crystal; space group; theory; remark; result
thallium manganese chromium oxide (TlMn₂CrO₆); #2; r2SCAN+rVV10; -; "maximum on-site magnetic moment 2.51 μ_B; spontaneous magnetization 0.00 T; magnetic energy difference ΔE = E_other − EFM (lowest-energy other order) -6 meV per magnetic atom"
copper iron sulfide (Cu₄FeS₅); #44; DFT-PBE; -; formation energy from the elements -0.26 eV per atom
LiZr5Ga3; P63/mcm; DFT (r2SCAN); -; net spin moment 0.00 Bohr magnetons per atom
Fe₂(PO₄)F₃; #4; DFT-PBE; -; "density 2.29 g/cm3; ΔE vs. competing phases 57 meV atom⁻¹; cohesive energy Ec 4.85 eV per atom"
nickel manganese iron fluoride (NiMnFeF₆); #8; r2SCAN+U; -; average volume per atom 12.4 A^3/atom
intermetallic Tm₆MnBi₂; #189; DFT (r2SCAN); 4f moments left out; net spin moment 0.09 Bohr magnetons per atom
sodium actinium oxide (NaAcO₂); #62; DFT (r2SCAN); -; net spin moment 0.00 Bohr magnetons per atom
terbium vanadium boride (Tb₃V₂B₁₀); #191; DFT-PBE; 4f levels left out; calculated bandgap 0.00 eV